Q: What does r2SCAN+U give for Hg₂Ni₃TeO₈ in P4₃32 (remark: the magnetic order is undecided)?
A: The largest atomic magnetic moment is 1.68 μ_B, the μ_0M_s is 0.13 T and the min(E_non-FM) − EFM is -2 meV per magnetic atom.

Q: What does r2SCAN+U give for Li₃Cr(PO₄)₂ in C2/m?
A: The calculated energy band gap is 3.4 eV.

Task: estimate the Boltzmann equation in r2SCAN result for MgB2C2 in Cmce.
Answer: r2SCAN BTE coherent share of κ_lat at 300 K 7.29 %, max/min LTC anisotropy at 300 K (DFT-r2SCAN + BTE) 3.25, worst-direction phonon thermal conductivity kph at 300 K (Boltzmann transport, r2SCAN) 10.72 W m⁻¹ K⁻¹, r2SCAN BTE mode-averaged phonon linewidth normalized by frequency at 300 K 0.75 % and average κL (r2SCAN, 300 K) 25.2 W m⁻¹ K⁻¹

Task: estimate the r2SCAN+U result for BeCrP2O7 in P21 (remark: the magnetic order is undecided).
Answer: net magnetic moment μ 0.4 μ_B/atom

Task: estimate the r2SCAN+U result for CuBO₃ in Pnma.
Answer: net magnetic moment μ 0.0 μ_B/atom

Task: estimate the AMSET without the carriers' screening of phonons (r2SCAN's bands fitted to HSE06's, with spin-orbit coupling) result for Cu₃AuO₂ in R3̄m (temperature: 600, bands: hse06, carriers: holes, doping: 19).
Answer: μp at 600 K from AMSET 20 cm² V⁻¹ s⁻¹, AMSET hole mobility along the second-best axis at 600 K 23 cm² V⁻¹ s⁻¹, Fröhlich scattering fraction for holes in the impurity-free crystal at 600 K 83 %, intrinsic hole–polar-phonon scattering rate at 600 K 58.1 per ps, AMSET-calculated mobility at 600 K for a hole concentration of 10¹⁹ cm⁻³ 13 cm² V⁻¹ s⁻¹ and AMSET-predicted p-type electrical conductivity at a carrier density of 10¹⁹ cm⁻³ and T = 600 K 20 S/cm

Task: estimate the DFT-HSE06 result for Pb₄MgSeS₄ in C2/m.
Answer: calculated minimum vertical gap between the valence and conduction bands 1.47 eV and calculated Eg (with SOC) 0.61 eV

Task: estimate the r2SCAN with independent particles and HSE06's gap, at long wavelengths result for Y₄Si₃H₄Br₄F₁₀ in C2/m.
Answer: Δn(ω→0) in the IPA 0.245 and index of refraction n(λ → ∞) at the independent-particle level 1.81